compound, space group, system, theory, remark, result
NbSn₃S₈, -, "substitutional Sb on the Nb site in a sheet, 1 out of 4", HSE06 hybrid DFT, -, computed largest eigenvalue gap in the neighborhood of the Fermi level 0.840 eV; computed HOMO-LUMO gap 0.497 eV
MgZn₂Se₂Te, Cmc2₁, -, DFT-LDA, -, formation energy -0.69 eV atom⁻¹
NbVInC, P-3m1, "substitutional Ga on the In site, Ga doping level: 12.5%", OFR2, -, "near-Fermi-level density of states (DOS, window half-width ≈ 0.4 eV) 0.580 states/eV per atom"
TaSnSe₂, P6₃/mmc, "neutral B interstitial defect, supercell size: 32 atoms", DFT (PBEsol), "doubtful: the cells may differ in a second way, such as a distortion that only some of them made, so their differences needn't come from the stated change", "near-Fermi-level density of states (DOS, window half-width ≈ 0.4 eV) 0.262 states/eV per atom"